{"formula": "zinc-blende GeSi", "case": "Y_Ge", "xc": "HSE06", "distance from the Y atom to its nearest neighbour, Si (charge +1) [Å]": 2.70, "displacement of the Y atom from the lattice site (charge +1) [Å]": 1.14, "distance from the Y atom to its nearest neighbour, Si (charge 0) [Å]": 2.71, "displacement of the Y atom from the lattice site (charge 0) [Å]": 1.09, "distance from the Y atom to its nearest neighbour, Si (charge -1) [Å]": 2.74, "displacement of the Y atom from the lattice site (charge -1) [Å]": 1.08}